DFT results

ordered YHfZn1.75Cd0.25 (space group C2/m), distant dopant pair by HSE06 hybrid DFT => mean density of states in a window of roughly ±0.4 eV centred on EF 0.476 states/eV per atom
PtGaSi (space group P4/nmm), neutral Ga on the Si site (GaSi), supercell size: 24 atoms by r2SCAN meta-GGA => mean density of states in a window of roughly ±0.4 eV centred on EF 0.331 states/eV per atom
TiMn2Al (space group P4/mmm), Co substituting for Mn, 1 in 16 by DFT (PBEsol) => mean density of states in a window of roughly ±0.4 eV centred on EF 0.725 states/eV per atom, spin polarization ratio near the Fermi energy -53.92 %, total spin moment per cell 20.85 μ_B, maximum site-projected spin moment 1.737 μ_B
Zr5Te4 (space group I4/m), Co substituting for Zr (12-fold site), 1 in 15 by r2SCAN meta-GGA => mean density of states in a window of roughly ±0.4 eV centred on EF 0.533 states/eV per atom, spin polarization ratio near the Fermi energy -0.56 %, total spin moment per cell 2.063 μ_B, maximum site-projected spin moment 2.001 μ_B
TiMo3S2Te6 (space group P3m1), neutral Mo on the Te site (MoTe) (site 4 of 6), supercell size: 36 atoms by HSE06 hybrid DFT => mean density of states in a window of roughly ±0.4 eV centred on EF 0.263 states/eV per atom
CuCoCr4S8 (space group F-43m), neutral H interstitial, 28-atom cell by DFT (PBEsol) (remark: doubtful) => mean density of states in a window of roughly ±0.4 eV centred on EF 0.391 states/eV per atom, spin polarization ratio near the Fermi energy 64.00 %, total spin moment per cell 17.17 μ_B, maximum site-projected spin moment 2.470 μ_B
ordered Co3Ga2Sn0.5Ge1.5 (space group C2) by HSE06 hybrid DFT => mean density of states in a window of roughly ±0.4 eV centred on EF 0.334 states/eV per atom
rock-salt InAs (space group Fm-3m), Br substituting for As, 1 in 16 by DFT (PBEsol) (remark: doubtful) => mean density of states in a window of roughly ±0.4 eV centred on EF 0.484 states/eV per atom
Ru3PtCu2Al2 (space group Fmmm) by WC => mean density of states in a window of roughly ±0.4 eV centred on EF 0.864 states/eV per atom
Ta7VC8 (space group P-1), N dopant on a C site (N_C) (site 4 of 4), substituted fraction x = 1/16 by r2SCAN meta-GGA => mean density of states in a window of roughly ±0.4 eV centred on EF 0.323 states/eV per atom
Sc8As3PTe3 (space group R-3m) by vdW-DF3-opt1 => mean density of states in a window of roughly ±0.4 eV centred on EF 0.586 states/eV per atom
Pt2Cu3 (space group Pm), neutral Cu-on-Pt antisite (site 1 of 4), 30-atom cell by vdW-DF-cx => mean density of states in a window of roughly ±0.4 eV centred on EF 0.516 states/eV per atom
Zr3V2C5 (space group C2/m), neutral Zr vacancy defect (Va_Zr) (site 2 of 2), supercell size: 30 atoms by HISS => mean density of states in a window of roughly ±0.4 eV centred on EF 0.162 states/eV per atom
HfZr2TaSe8 (space group C2/m), neutral Se vacancy defect (VSe) (site 1 of 4), supercell size: 24 atoms by HSE06+D3(BJ) => mean density of states in a window of roughly ±0.4 eV centred on EF 0.211 states/eV per atom
Ta2WSe4Te2 (space group P3m1), P dopant on a Te site (PTe) (site 1 of 2), substituted fraction x = 1/8 by HISS (remark: doubtful: the cells may differ in a second way, such as a distortion that only some of them made, so their differences needn't come from the stated change) => mean density of states in a window of roughly ±0.4 eV centred on EF 0.336 states/eV per atom
NpAs2 (space group P4/nmm) by HISS => mean density of states in a window of roughly ±0.4 eV centred on EF 0.272 states/eV per atom, spin polarization ratio near the Fermi energy 4.90 %, maximum site-projected spin moment 2.942 μ_B [expt.: ordered moment 1.45 μB (single crystal, for Np, ferromagnetic phase below 18 K, moments along c, neutron diffraction)]
ScCuGe (space group P-62m), In dopant on a Ge site (InGe) (next to 6 Cu and 3 Sc), 11.1% In substitution by DFT (PBEsol) => mean density of states in a window of roughly ±0.4 eV centred on EF 0.293 states/eV per atom
IrB (space group P6_3/mmc), O dopant on a B site (OB), substituted fraction x = 1/16 by r2SCAN meta-GGA => mean density of states in a window of roughly ±0.4 eV centred on EF 0.239 states/eV per atom
Zr4AsN2S (space group P-6m2), neutral S self-interstitial (S_i), supercell size: 32 atoms by r2SCAN meta-GGA => mean density of states in a window of roughly ±0.4 eV centred on EF 0.378 states/eV per atom
Sc4Ru3Ga (space group R-3m), neutral Sc vacancy defect (VSc) (next to 1 Ga, 7 Ru and 6 Sc), supercell size: 32 atoms by DFT (PBEsol) => mean density of states in a window of roughly ±0.4 eV centred on EF 0.535 states/eV per atom
Ti5TaC5 (space group P-1) by DFT (PBEsol) => mean density of states in a window of roughly ±0.4 eV centred on EF 0.357 states/eV per atom
Ga2Al6N7P (space group P3m1) by DFT-LDA => mean density of states in a window of roughly ±0.4 eV centred on EF 0.065 states/eV per atom
MnIr7 (space group I4/mmm), vanadium dopant on a Mn site, substituted fraction x = 1/4 by r2SCAN meta-GGA => mean density of states in a window of roughly ±0.4 eV centred on EF 0.819 states/eV per atom, spin polarization ratio near the Fermi energy 4.82 %, total spin moment per cell 4.173 μ_B, maximum site-projected spin moment 3.797 μ_B
MoCuAl10 (space group P-1), neutral Cu on the Al site (CuAl) (next to 10 Al, 1 Cu and 1 Mo), supercell size: 36 atoms by r2SCAN meta-GGA => mean density of states in a window of roughly ±0.4 eV centred on EF 0.450 states/eV per atom
CaYAgIn (space group F-43m), Ge dopant on an In site (GeIn), substituted fraction x = 1/8 by HSE06 hybrid DFT => mean density of states in a window of roughly ±0.4 eV centred on EF 0.384 states/eV per atom
Ti3Pd5 (space group P4/mmm) by HSE06 hybrid DFT => mean density of states in a window of roughly ±0.4 eV centred on EF 0.466 states/eV per atom
La2Ir4CuGa3 (space group P-4m2), neutral La on the Ga site (LaGa) (4-fold site), supercell size: 30 atoms by DFT (PBEsol) => mean density of states in a window of roughly ±0.4 eV centred on EF 0.451 states/eV per atom
ordered PtSe1.5Te0.5 (space group C2/m), Sb dopant on a Pt site (SbPt) (next to 5 Se and 1 Te), substituted fraction x = 1/12 by rVV10 => mean density of states in a window of roughly ±0.4 eV centred on EF 0.338 states/eV per atom
Nb2Pt3S6Se4 (space group P3m1), neutral S vacancy defect (VS) (site 1 of 6), supercell size: 45 atoms by HSE06+D3(BJ) => mean density of states in a window of roughly ±0.4 eV centred on EF 0.169 states/eV per atom
K4PtP2 (space group R-3m), Ba dopant on a K site (BaK) (6-fold site), substituted fraction x = 1/16 by r²SCAN+rVV10 (remark: doubtful: a missing or small moment may come from starting with too little spin, or none) => mean density of states in a window of roughly ±0.4 eV centred on EF 0.648 states/eV per atom
SnGe2 (space group I-4m2) by optB86b-vdW => mean density of states in a window of roughly ±0.4 eV centred on EF 0.083 states/eV per atom
Sb2SSeTe (space group P1), neutral Te vacancy defect (VTe) (site 1 of 3), supercell size: 30 atoms by rVV10 (remark: doubtful: it relaxed to a cell whose proportions differ from the given one's by over 8%) => mean density of states in a window of roughly ±0.4 eV centred on EF 0.160 states/eV per atom